Simulation summary

According to PBE, a free-standing 2D crystal of HfSe2 has an IP of 5.57 eV.

According to r2SCAN+SOC, a free-standing 2D crystal of WSeS (remark: doubtful) has an IP of 5.04 eV.

At the r2SCAN level, a sheet of BSb shows an IP of 4.66 eV.

At the PBEsol level, a free-standing 2D crystal of Sn3ZnO4 (under an in-plane biaxial strain of +3%) (remark: doubtful) shows an IP of 5.20 eV.

At the PBE+U level, a sheet of CuBrCl shows an IP of 6.70 eV.

According to HSE06, a free-standing 2D crystal of NiO8Cl2 has an IP of 9.94 eV.

At the PBE level, a free-standing 2D crystal of SnSe (under an in-plane biaxial strain of +4.8%) shows an IP of 4.93 eV.

According to PW91, a free-standing 2D crystal of MoTe2 has an IP of 4.95 eV.

According to LDA, a free-standing 2D crystal of PbCl2 (lattice fixed to that of PbBr2) has an IP of 7.29 eV.

According to r2SCAN, a free-standing 2D crystal of ordered SnSe0.5Te0.5 (under an in-plane biaxial strain of +3%) has an IP of 4.66 eV.

According to rSCAN, a free-standing 2D crystal of ordered MoTe1.5S0.5 (remark: doubtful) has an IP of 5.42 eV.

According to HSE06@PBE, a free-standing 2D crystal of BiSbS3 has an IP of 6.29 eV.

At the HSE06@PBE level, a sheet of BiSbSTe2 (remark: doubtful) shows an IP of 5.20 eV.

According to PW91, a free-standing 2D crystal of WSeTe (remark: doubtful) has an IP of 4.61 eV.

According to PBE, a sheet of TiSnS4 (on the lattice of HfSnS4) has an IP of 6.53 eV.

According to PBE+D3, a free-standing 2D crystal of Bi3InSeSTe4 (remark: doubtful) has an IP of 5.28 eV.